Relaxed structures from a DFT study of interstitial Cu at the P core of the perfect 60° dislocation in InP (F-43m)

They can include metastable forms and reference structures, such as a clean host or a free molecule. Learned potentials proposed many of the starting structures, and made any amorphous part.

The defect in the dipole's cell (CuIn288P288, charge +3), relaxed in r2SCAN:
577
Lattice="19.6787 -20.5315 -0.9592 23.5939 20.5315 0.4259 0 0 16.707" pbc="T T T"
P 25.766 -0.483 -0.308
P 23.939 -3.861 -0.024
In 19.103 -2.99 -0.022
In 26.351 -2.999 -0.024
P 21.548 -17.554 0.15
In 24.002 -16.691 0.129
P 21.716 -7.27 0.142
In 24.124 -6.423 0.12
P 16.754 -3.9 0.074
P 31.572 -3.571 0.106
In 16.814 -16.691 0.235
P 24.154 -14.122 0.198
In 19.348 -13.25 0.242
P 26.647 -10.679 0.216
In 21.783 -9.831 0.204
P 29.088 -7.189 0.167
In 16.929 -6.452 0.216
In 31.515 -6.223 0.212
P 16.957 -14.139 0.31
In 26.586 -13.26 0.25
P 19.382 -10.692 0.254
In 29.076 -9.794 0.255
P 14.585 -7.397 0.342
In 14.643 -9.926 0.356
In 12.15 -3.486 0.383
In 34.196 -2.893 0.401
P 12.241 -10.715 0.518
P 11.65 -0.966 0.538
P 42.198 -0.48 0.513
In 9.802 -6.692 0.641
In 37.467 0.439 0.589
P 7.385 -7.362 0.719
P 35.001 -0.419 0.677
P 38.007 2.959 0.744
P 9.79 -4.191 0.828
In 5.312 -2.967 0.828
In 33.456 4.05 0.922
In 35.858 7.295 0.868
P 5.984 -0.45 0.98
In 1.398 0.441 0.984
P 33.445 6.557 0.979
P 31.099 3.168 1.054
In 31.005 10.647 1.07
In 8.373 0.498 1.206
P 9.209 2.927 1.247
In 28.663 7.328 1.156
P 28.611 9.853 1.18
In 26.327 14.13 1.25
P 11.781 6.273 1.323
P 26.315 6.406 1.298
P 14.212 9.829 1.287
P 21.488 9.806 1.339
In 16.651 10.675 1.338
In 23.886 10.678 1.288
P 23.939 13.236 1.314
P 16.722 13.255 1.329
P 26.51 16.688 1.326
In 11.798 3.654 1.39
In 26.459 3.863 1.361
P 19.132 6.39 1.412
In 14.207 7.224 1.365
In 21.538 7.248 1.38
In 19.167 14.091 1.352
P 19.396 16.654 1.408
In 21.851 17.541 1.393
P 24.118 2.945 1.491
P 16.892 2.957 1.528
In 19.306 3.834 1.518
P 29.323 -0.43 1.734
P 15.032 -0.539 1.771
P 22.186 -0.475 1.796
In 17.387 0.429 1.756
In 24.55 0.417 1.754
In 22.686 -3.004 2.048
In 31.428 0.847 2.019
P 20.299 -3.864 2.093
P 27.681 -3.813 2.099
In 30.121 -2.902 2.136
In 20.374 -16.677 2.249
P 25.377 -7.262 2.221
In 20.502 -6.42 2.23
In 27.796 -6.388 2.24
In 15.598 -3.044 2.161
P 17.957 -17.584 2.305
P 20.534 -14.119 2.317
In 22.95 -13.256 2.291
P 22.998 -10.689 2.29
In 25.417 -9.836 2.301
P 18.117 -7.286 2.312
P 32.727 -7.164 2.321
In 15.814 -13.26 2.413
P 30.279 -10.719 2.356
In 18.196 -9.84 2.351
P 13.384 -4.189 2.423
P 15.817 -10.721 2.455
In 13.418 -6.703 2.479
In 35.198 -6.389 2.453
P 35.385 -3.813 2.492
In 37.899 -2.992 2.536
In 11.041 -9.939 2.634
In 41.04 0.419 2.601
P 11.011 -7.419 2.719
P 38.583 -0.49 2.653
In 6.252 -6.489 2.822
P 11.479 -0.917 2.848
In 34.055 0.675 2.807
In 36.955 3.923 2.847
P 6.289 -3.945 2.916
In 8.659 -3.207 2.89
P 37.014 6.452 2.946
P 34.568 3.155 2.987
P 2.454 -0.444 3.113
In 4.897 0.474 3.111
In 32.26 7.354 3.082
P 32.213 9.87 3.145
P 9.351 -0.727 3.215
P 5.487 2.989 3.207
In 29.925 4.031 3.156
P 29.872 6.54 3.231
In 7.977 3.825 3.321
P 8.107 6.392 3.318
In 27.437 10.698 3.281
P 27.454 13.239 3.33
In 10.565 7.207 3.39
In 25.122 7.264 3.391
P 17.864 9.81 3.432
P 25.062 9.813 3.372
In 20.286 10.662 3.428
In 13.007 10.75 3.359
P 20.355 13.226 3.437
In 22.769 14.101 3.411
In 25.409 17.573 3.436
P 13.142 2.904 3.532
P 27.655 2.996 3.455
P 15.464 6.381 3.472
P 22.743 6.384 3.471
In 17.896 7.24 3.49
P 22.995 16.659 3.474
P 20.534 2.957 3.626
In 15.605 3.813 3.583
In 22.917 3.833 3.567
In 13.662 0.406 3.693
In 28.089 0.488 3.788
P 18.578 -0.465 3.882
P 25.772 -0.483 3.875
In 20.957 0.423 3.855
P 23.944 -3.865 4.16
In 19.09 -2.989 4.171
In 26.355 -3 4.156
P 21.523 -17.548 4.342
In 23.97 -16.658 4.34
P 21.719 -7.276 4.323
P 29.09 -7.2 4.344
In 24.127 -6.427 4.3
P 16.736 -3.884 4.288
P 31.573 -3.576 4.282
In 12.039 -3.258 4.317
In 16.824 -16.699 4.406
P 24.143 -14.101 4.39
In 19.355 -13.258 4.416
P 19.386 -10.699 4.433
P 26.648 -10.69 4.402
In 21.788 -9.839 4.381
In 29.077 -9.809 4.434
In 16.921 -6.438 4.404
In 31.515 -6.23 4.387
P 16.963 -14.145 4.488
In 26.587 -13.273 4.453
In 14.64 -9.912 4.572
P 14.581 -7.382 4.598
In 34.198 -2.896 4.573
P 12.24 -10.707 4.713
P 42.122 -0.48 4.7
In 37.481 0.434 4.747
In 9.821 -6.576 4.814
P 35.014 -0.424 4.847
P 7.416 -7.324 4.892
P 38.015 2.954 4.916
P 9.756 -4.042 4.969
In 5.324 -2.954 5.041
In 33.457 4.051 5.097
In 35.857 7.301 5.054
P 6.081 -0.463 5.169
In 1.282 0.46 5.188
P 31.101 3.167 5.23
P 33.447 6.558 5.152
In 31.022 10.679 5.248
In 28.671 7.341 5.333
In 8.578 0.418 5.409
P 9.235 2.905 5.408
P 28.627 9.87 5.355
In 26.325 14.129 5.433
In 26.462 3.868 5.537
P 11.78 6.288 5.501
P 26.323 6.412 5.474
In 14.207 7.228 5.545
P 14.209 9.831 5.462
P 21.483 9.802 5.516
In 16.649 10.674 5.514
In 23.881 10.676 5.467
P 23.936 13.234 5.492
P 16.717 13.254 5.503
In 19.161 14.088 5.526
P 26.52 16.685 5.513
In 11.796 3.681 5.587
P 19.123 6.382 5.587
In 21.53 7.243 5.556
P 19.381 16.65 5.58
In 21.832 17.534 5.563
P 24.122 2.948 5.666
P 16.869 2.959 5.699
In 19.291 3.823 5.694
P 14.851 -0.52 5.85
P 29.328 -0.43 5.913
In 17.257 0.415 5.888
In 24.547 0.419 5.929
P 22.182 -0.475 5.967
In 22.684 -3.003 6.226
In 31.436 0.845 6.191
P 20.297 -3.864 6.273
P 27.684 -3.815 6.277
In 15.469 -3.024 6.324
In 30.124 -2.903 6.313
In 20.362 -16.67 6.439
P 25.38 -7.265 6.401
In 20.502 -6.419 6.407
In 27.799 -6.391 6.416
P 17.948 -17.588 6.488
P 20.531 -14.114 6.502
In 22.945 -13.248 6.485
P 22.998 -10.685 6.475
P 30.276 -10.735 6.538
In 18.199 -9.836 6.527
In 25.419 -9.839 6.483
P 18.117 -7.282 6.492
P 32.723 -7.17 6.499
P 13.145 -3.933 6.541
In 15.819 -13.266 6.593
P 15.825 -10.728 6.647
In 13.339 -6.478 6.636
In 35.194 -6.394 6.63
P 35.377 -3.817 6.669
In 37.887 -2.997 6.712
In 11.036 -9.872 6.807
P 38.549 -0.492 6.836
In 40.99 0.423 6.791
P 10.979 -7.342 6.907
In 6.259 -6.477 6.997
In 34.066 0.674 6.976
In 36.959 3.915 7.02
P 6.332 -3.938 7.107
In 8.704 -3.153 7.136
P 37.019 6.444 7.12
In 4.854 0.462 7.211
P 34.569 3.156 7.163
P 2.406 -0.447 7.262
In 29.927 4.033 7.33
In 32.268 7.359 7.254
P 32.224 9.876 7.314
P 5.481 2.967 7.381
P 29.879 6.543 7.405
In 7.994 3.741 7.52
P 8.115 6.331 7.505
P 25.065 9.812 7.546
In 13.003 10.743 7.538
In 27.441 10.698 7.455
P 27.462 13.238 7.506
P 9.306 -0.686 7.612
P 27.657 2.998 7.63
P 22.743 6.381 7.644
In 10.562 7.186 7.582
In 25.122 7.263 7.565
P 17.861 9.81 7.608
In 20.282 10.66 7.604
P 20.346 13.223 7.612
In 22.759 14.095 7.585
P 22.971 16.652 7.644
In 25.378 17.571 7.598
P 13.154 2.904 7.7
In 22.915 3.83 7.74
P 15.464 6.388 7.651
In 17.895 7.242 7.667
P 20.531 2.957 7.796
In 15.598 3.822 7.763
In 13.641 0.389 7.898
P 18.529 -0.458 8.011
P 25.77 -0.482 8.049
In 20.921 0.417 8.006
In 28.089 0.49 7.963
P 23.943 -3.86 8.336
In 19.045 -2.98 8.322
In 26.355 -2.999 8.331
P 16.683 -3.867 8.425
P 11.376 -0.718 8.378
P 21.526 -17.555 8.52
In 23.985 -16.68 8.523
P 21.72 -7.27 8.5
P 29.09 -7.2 8.521
In 24.126 -6.421 8.475
P 31.573 -3.577 8.46
In 16.818 -16.703 8.588
P 24.147 -14.117 8.571
In 19.351 -13.254 8.597
In 26.594 -13.294 8.625
P 19.387 -10.696 8.61
P 26.652 -10.706 8.577
In 21.786 -9.831 8.56
In 29.076 -9.808 8.608
In 16.9 -6.42 8.567
In 31.515 -6.23 8.564
P 16.964 -14.151 8.667
In 14.62 -9.85 8.719
P 14.536 -7.307 8.715
In 11.996 -3.185 8.713
In 34.197 -2.896 8.753
P 12.237 -10.696 8.866
P 42.099 -0.484 8.87
In 37.471 0.432 8.94
In 9.773 -6.552 9.027
P 35.003 -0.422 9.029
P 7.398 -7.371 9.057
P 38.01 2.951 9.096
In 5.258 -3.006 9.207
In 35.859 7.311 9.217
P 9.693 -4.035 9.257
P 5.834 -0.502 9.318
In 1.252 0.46 9.343
In 33.459 4.058 9.273
P 33.448 6.567 9.33
P 31.102 3.173 9.407
In 31.019 10.644 9.418
In 28.666 7.327 9.507
P 28.62 9.851 9.528
P 9.223 2.779 9.628
P 26.316 6.403 9.648
P 14.205 9.823 9.641
In 23.878 10.668 9.641
In 26.31 14.106 9.605
In 26.457 3.86 9.712
P 11.778 6.242 9.684
In 14.199 7.216 9.726
In 21.537 7.243 9.73
P 21.482 9.801 9.689
In 16.645 10.67 9.692
P 23.922 13.223 9.666
P 16.712 13.25 9.68
In 19.156 14.084 9.703
P 26.464 16.657 9.678
In 21.818 17.529 9.738
In 8.249 0.341 9.81
P 24.115 2.944 9.841
In 11.806 3.607 9.779
P 19.131 6.389 9.76
P 19.37 16.646 9.757
P 16.891 2.967 9.866
In 19.302 3.831 9.867
P 14.916 -0.49 10.065
P 22.157 -0.474 10.128
P 29.328 -0.428 10.088
In 17.298 0.421 10.074
In 24.529 0.414 10.097
P 20.273 -3.856 10.426
In 22.664 -3 10.391
In 31.432 0.852 10.376
P 27.685 -3.813 10.452
In 15.495 -2.992 10.502
In 30.125 -2.9 10.489
Cu 11.103 -0.524 10.517
In 20.359 -16.675 10.614
P 22.999 -10.683 10.647
In 25.419 -9.834 10.648
P 25.38 -7.261 10.572
In 20.491 -6.411 10.575
In 27.8 -6.388 10.591
P 17.948 -17.591 10.667
P 20.531 -14.118 10.677
In 22.943 -13.246 10.653
P 30.279 -10.727 10.711
In 18.193 -9.83 10.696
P 18.106 -7.276 10.65
P 32.725 -7.164 10.676
In 15.811 -13.252 10.755
P 15.813 -10.71 10.786
In 13.355 -6.504 10.827
In 35.197 -6.39 10.808
P 13.207 -3.971 10.79
P 35.38 -3.814 10.848
In 37.892 -2.996 10.896
In 11.039 -9.904 10.972
P 38.563 -0.493 11.021
In 41.012 0.417 10.985
P 10.998 -7.384 11.056
P 6.266 -4.051 11.248
In 34.061 0.676 11.159
In 36.957 3.921 11.195
P 34.568 3.158 11.339
P 37.014 6.451 11.288
In 8.565 -3.097 11.41
In 4.69 0.45 11.357
In 32.264 7.361 11.436
P 2.294 -0.454 11.454
In 29.924 4.035 11.508
P 32.217 9.877 11.503
P 5.489 2.926 11.566
P 29.875 6.544 11.585
In 27.428 10.668 11.629
In 29.84 13.963 11.589
In 8.022 3.731 11.682
P 8.121 6.325 11.685
In 10.572 7.195 11.745
In 25.117 7.25 11.742
P 25.052 9.796 11.723
In 13.006 10.75 11.712
P 27.437 13.201 11.679
P 27.654 2.998 11.807
P 15.487 6.407 11.826
P 22.737 6.376 11.822
In 17.912 7.254 11.839
P 17.868 9.82 11.785
In 20.288 10.663 11.779
P 20.344 13.225 11.789
In 22.755 14.091 11.762
P 22.95 16.648 11.825
In 25.354 17.551 11.773
P 13.221 2.91 11.891
In 15.638 3.842 11.927
In 22.912 3.826 11.919
P 20.529 2.956 11.976
In 28.082 0.489 12.135
P 18.543 -0.456 12.21
P 25.764 -0.482 12.217
In 13.792 0.402 12.184
In 20.931 0.417 12.191
P 8.021 -0.644 12.368
P 23.936 -3.86 12.5
In 19.062 -2.98 12.502
In 26.349 -2.998 12.502
In 24.122 -6.421 12.645
P 16.707 -3.875 12.596
P 31.575 -3.573 12.637
P 11.573 -0.678 12.612
P 21.521 -17.547 12.701
In 23.974 -16.668 12.669
P 24.144 -14.107 12.74
P 26.649 -10.684 12.746
In 21.783 -9.83 12.731
P 21.715 -7.269 12.666
P 29.091 -7.195 12.697
In 16.913 -6.426 12.741
In 31.517 -6.225 12.742
In 16.816 -16.698 12.762
P 16.958 -14.145 12.829
In 19.348 -13.253 12.767
In 26.585 -13.265 12.779
P 19.383 -10.695 12.777
In 29.078 -9.802 12.782
In 14.631 -9.892 12.888
P 14.565 -7.358 12.88
In 12.045 -3.15 12.907
In 34.2 -2.894 12.932
P 12.24 -10.712 13.038
P 42.117 -0.479 13.078
In 37.477 0.435 13.118
In 9.802 -6.611 13.16
P 35.01 -0.421 13.206
P 7.401 -7.351 13.259
P 9.776 -4.097 13.339
In 5.222 -3.111 13.329
P 5.976 -0.653 13.253
P 38.008 2.956 13.271
In 33.456 4.052 13.45
In 35.858 7.297 13.394
P 33.446 6.559 13.507
In 1.273 0.464 13.584
P 31.099 3.168 13.582
In 31.016 10.658 13.612
In 28.667 7.332 13.688
P 28.619 9.858 13.711
P 9.421 2.995 13.803
P 26.318 6.407 13.828
P 14.228 9.865 13.819
In 23.874 10.658 13.819
P 23.912 13.211 13.844
In 26.301 14.073 13.781
In 9.775 0.488 13.902
In 11.922 3.776 13.928
In 26.459 3.864 13.891
P 11.836 6.358 13.861
P 19.128 6.388 13.94
In 21.534 7.24 13.91
In 14.251 7.274 13.9
P 21.477 9.797 13.868
In 16.665 10.693 13.87
P 16.723 13.268 13.86
In 19.167 14.094 13.884
P 26.434 16.62 13.854
P 19.38 16.655 13.942
In 21.829 17.535 13.93
P 24.118 2.946 14.02
In 19.303 3.831 14.05
P 16.892 2.959 14.052
P 14.999 -0.521 14.333
P 22.176 -0.474 14.307
P 29.321 -0.429 14.262
In 17.36 0.425 14.306
In 24.543 0.417 14.274
In 31.429 0.845 14.544
P 20.293 -3.861 14.601
P 27.679 -3.812 14.626
In 22.681 -3.001 14.568
P 25.375 -7.257 14.747
In 15.552 -3.026 14.696
In 30.12 -2.9 14.664
P 17.944 -17.58 14.845
In 20.358 -16.664 14.793
In 22.942 -13.246 14.828
P 22.995 -10.682 14.822
In 25.414 -9.83 14.824
P 18.117 -7.285 14.824
In 20.5 -6.416 14.751
In 27.796 -6.387 14.766
P 20.527 -14.109 14.853
In 15.815 -13.27 14.931
P 30.283 -10.704 14.891
In 18.198 -9.838 14.871
P 32.729 -7.155 14.855
P 13.269 -4.05 14.924
P 15.823 -10.733 14.959
In 13.377 -6.583 14.981
In 35.201 -6.384 14.988
P 35.385 -3.809 15.028
In 11.044 -9.927 15.147
In 37.897 -2.991 15.078
P 11.001 -7.407 15.223
P 38.563 -0.486 15.204
In 41.01 0.425 15.176
In 34.057 0.674 15.333
In 6.281 -6.439 15.356
P 6.382 -3.881 15.434
In 36.954 3.918 15.374
In 8.8 -3.172 15.487
In 5.05 0.455 15.51
P 34.565 3.156 15.516
P 37.014 6.446 15.468
P 2.553 -0.46 15.573
In 32.263 7.349 15.612
P 5.55 2.979 15.686
In 29.924 4.028 15.685
P 32.22 9.864 15.68
In 8.046 3.823 15.828
P 8.126 6.393 15.835
P 29.873 6.537 15.762
In 27.449 10.711 15.811
In 10.579 7.226 15.925
In 25.127 7.27 15.92
P 25.072 9.82 15.901
In 13.012 10.761 15.893
P 27.481 13.256 15.861
In 22.766 14.097 15.943
P 27.653 2.996 15.985
P 15.472 6.375 16.007
P 22.747 6.389 16
In 17.9 7.239 16.022
P 17.865 9.81 15.963
In 20.286 10.661 15.96
P 20.352 13.225 15.968
P 22.986 16.657 16.003
In 25.398 17.572 15.955
P 13.17 2.852 16.072
In 15.614 3.801 16.116
In 22.921 3.838 16.097
P 9.728 -0.779 16.172
P 20.54 2.96 16.155
In 28.084 0.487 16.314
P 18.608 -0.464 16.409
In 13.772 0.354 16.381
In 20.979 0.426 16.379
